* gaseous W(PF3), name: (trifluorophosphine)tungsten: binary-encounter-Bethe (BEB) theory on Hartree-Fock orbitals with an ωB97M-V threshold (remark: not checked against measurements; its ionization threshold is unsure; Hartree-Fock's electronic state may differ from DFT's; a ground state's spin is unsure) electron-impact ionization rate coefficient (Maxwellian electrons, kT = 2 eV) 8.4e-16 m³/s, electron-impact ionization rate coefficient (Maxwellian electrons, kT = 3 eV) 4.5e-15 m³/s, electron-impact ionization rate coefficient (Maxwellian electrons, kT = 5 eV) 2.1e-14 m³/s, electron-impact ionization rate coefficient (Maxwellian electrons, kT = 10 eV) 8.7e-14 m³/s